{"formula": "LiMoP2O8", "sg": "P2_1/c", "case": "ε_[100] = -4.5%, uniaxial", "xc": "GGA-PBE", "longest O–X distance (X = first-shell neighbor) [Å]": 1.595, "average lateral strain [%]": 1.062}